First-principles data

Compound, Theory, Remark, Result
Cu(001) bonded to BP(110), r2SCAN+rVV10 with HSE06 band edges, -, electron barrier 1.31 eV
Pt₃Si contact on 4H-SiC(0001), r2SCAN with HSE06 band edges, this method failed its lab check, electron barrier 1.82 eV; hole barrier 1.31 eV
trigonal TiTe₂(0001)/rhombohedral KLaS₂(0001), r2SCAN+rVV10 with HSE06 band edges, this method failed a lab check: a barrier's change between two metals on one substrate, electron barrier 3.10 eV; hole barrier 0.35 eV
hexagonal Ti₂InN(0001)/enargite-type Cu₃PSe₄(110), r2SCAN+rVV10 with HSE06 band edges, this method failed a lab check: a barrier's change between two metals on one substrate, electron barrier 0.80 eV; hole barrier 0.27 eV
tetragonal TiAl₃(001)/tetragonal AlInAs₂(001) [zincblende (100)], r2SCAN+rVV10 with HSE06 band edges, this method failed a lab check: a barrier's change between two metals on one substrate, electron barrier 0.62 eV; hole barrier 0.78 eV
bcc Mo(111)/trigonal HfSe₂(0001), r2SCAN+rVV10 with HSE06 band edges, this method failed a lab check: a barrier's change between two metals on one substrate, electron barrier 0.16 eV; hole barrier 0.84 eV
B2 VTc(110)/cubic LaAlO₃(110), r2SCAN+rVV10 with HSE06 band edges, this method failed a lab check: a barrier's change between two metals on one substrate, electron barrier 0.98 eV; hole barrier 3.89 eV
Y₃Si₅ contact on InGaP₂(110), r2SCAN with HSE06 band edges, this method failed a lab check: a barrier's change between two contacts on one III–V crystal; this method failed a lab check: a barrier's change between two nitrides or other such compounds on Si or Ge, electron barrier 0.50 eV; hole barrier 1.23 eV
TaSi₂ contact on InAlAs₂(110), r2SCAN with HSE06 band edges, this method failed a lab check: a barrier's change between two contacts on one III–V crystal; this method failed a lab check: a barrier's change between two nitrides or other such compounds on Si or Ge, electron barrier 0.44 eV; hole barrier 0.92 eV
Hf₂Y₂O₇ deposited on Ga₂AsSb, r2SCAN with hybrid band edges, a learned potential made the glass; this method failed its lab check, electron barrier 2.508 eV; hole barrier 3.271 eV
VP contact on AlN(0001), r2SCAN with HSE06 band edges, this method failed its lab check, electron barrier 2.72 eV; hole barrier 2.89 eV
Rh₂P contact on Si(001), r2SCAN with HSE06 band edges, this method failed its lab check, electron barrier 0.48 eV; hole barrier 0.64 eV